When MgAl<sub>2</sub> (space group Fd-3m, no. 227) ((001)-plane biaxial strain: +1.5%, cell clamped out of plane) is calculated with SCAN, the electronic density of states near the Fermi level (within about 0.2 eV) is 0.338 states/eV per atom, the strain energy is 3.544 meV per atom and the average in-plane stress (tensile positive) is 2.043 GPa.
When SnGe (space group P6<sub>3</sub>/mmc, no. 194) is calculated with DFT (PBEsol) (remark: doubtful: it relaxed to a cell whose proportions differ from the given one's by over 8%), the electronic density of states near the Fermi level (within about 0.2 eV) is 0.554 states/eV per atom and the avg. Fermi velocity v<sub>F</sub> is 10.20 10⁵ m/s.